Simulation summary

La2ZnO4 (Pnma) | r2SCAN | density: 5.61 g/cm³ | energy above competing phases: 37 meV/atom | cohesive energy: 6.02 eV/atom
Ba2TaO4 (I4/mmm) | r2SCAN | density: 7.70 g/cm³ | cohesive energy: 6.39 eV/atom | states at Fermi level: 0.29 per eV per atom
Nb2CP MAX phase | PBEsol | density: 7.13 g/cm³ | energy above competing phases: 7 meV/atom | states at Fermi level: 0.33 per eV per atom [measured: density = 7.09 g/cm³ (theoretical density from lattice parameters)]
Cs3Rb(SeO3)2 (P-3m1) | r2SCAN+rVV10 | density: 4.40 g/cm³ | energy above competing phases: -5 meV/atom | cohesive energy: 3.79 eV/atom
rhombohedral K2Cd3F8 (#166) | r2SCAN | density: 3.96 g/cm³ | energy above competing phases: 46 meV/atom | cohesive energy: 3.53 eV/atom
Zn3Al2 (R-3m) | r2SCAN | density: 5.50 g/cm³ | energy above competing phases: 28 meV/atom | cohesive energy: 2.29 eV/atom | states at Fermi level: 0.26 per eV per atom
ThSi2 (P6/mmm) | r2SCAN | density: 7.81 g/cm³ | energy above competing phases: -30 meV/atom | cohesive energy: 5.72 eV/atom | states at Fermi level: 0.43 per eV per atom [measured: density = 7.78 g/cm³ (β, hexagonal, theoretical (X-ray) density)]
orthorhombic strontium trisulfide (#41) | r2SCAN | density: 3.03 g/cm³ | energy above competing phases: 32 meV/atom | cohesive energy: 3.86 eV/atom
TcCoIn (I4mm) | r2SCAN | density: 10.16 g/cm³ | energy above competing phases: 251 meV/atom | cohesive energy: 4.26 eV/atom | states at Fermi level: 0.48 per eV per atom
triclinic Ni2Pd13 (#2) | r2SCAN | density: 11.43 g/cm³ | energy above competing phases: 12 meV/atom | cohesive energy: 4.17 eV/atom | states at Fermi level: 1.05 per eV per atom
orthorhombic Ta4Mo3Fe (#47) | r2SCAN | density: 13.75 g/cm³ | energy above competing phases: 29 meV/atom | cohesive energy: 6.82 eV/atom | states at Fermi level: 0.53 per eV per atom
monoclinic Cu2CdIn2Se5 (#8) | r2SCAN | density: 5.65 g/cm³ | energy above competing phases: 12 meV/atom | cohesive energy: 3.22 eV/atom | states at Fermi level: 0.00 per eV per atom
cubic Ca3AsI3 (#214) | r2SCAN+rVV10 | density: 4.04 g/cm³ | energy above competing phases: -20 meV/atom | cohesive energy: 3.77 eV/atom
Y5Pu3Se8 (R-3m) | r2SCAN | density: 7.63 g/cm³ | energy above competing phases: 2 meV/atom | cohesive energy: 5.17 eV/atom | states at Fermi level: 0.54 per eV per atom
tetragonal BaIn6Sn (#123) | r2SCAN | density: 6.48 g/cm³ | energy above competing phases: 28 meV/atom | cohesive energy: 2.76 eV/atom | states at Fermi level: 0.39 per eV per atom
tetragonal YFeSi (#129) | r2SCAN | density: 5.18 g/cm³ | energy above competing phases: 54 meV/atom | cohesive energy: 5.04 eV/atom | states at Fermi level: 0.68 per eV per atom
CaTaB4 (Pbam) | r2SCAN | density: 6.62 g/cm³ | energy above competing phases: 171 meV/atom | cohesive energy: 6.22 eV/atom | states at Fermi level: 0.31 per eV per atom
orthorhombic TiMo3 (#71) | r2SCAN | density: 8.93 g/cm³ | energy above competing phases: 7 meV/atom | cohesive energy: 5.53 eV/atom | states at Fermi level: 0.63 per eV per atom
monoclinic CuSn2Sb3 (#9) | r2SCAN | density: 5.81 g/cm³ | energy above competing phases: 19 meV/atom | cohesive energy: 3.00 eV/atom | states at Fermi level: 0.05 per eV per atom
rhombohedral Ir2B (#166), ISPIN = 1 | r2SCAN | density: 18.19 g/cm³ | cohesive energy: 6.98 eV/atom | states at Fermi level: 0.412 per eV per atom
tetragonal CaZr2Ir2 (#139) | r2SCAN | density: 8.99 g/cm³ | energy above competing phases: 2 meV/atom | cohesive energy: 6.32 eV/atom | states at Fermi level: 0.70 per eV per atom
orthorhombic LaY2Au3 (#65) | r2SCAN | density: 10.34 g/cm³ | cohesive energy: 4.61 eV/atom | states at Fermi level: 0.61 per eV per atom
Y2FeCo2 (Immm) | r2SCAN | density: 6.46 g/cm³ | energy above competing phases: 60 meV/atom | cohesive energy: 4.54 eV/atom | states at Fermi level: 0.66 per eV per atom
rhombohedral Hf2NiAl3 (#166) | r2SCAN | density: 8.53 g/cm³ | energy above competing phases: 11 meV/atom | cohesive energy: 5.28 eV/atom | states at Fermi level: 0.32 per eV per atom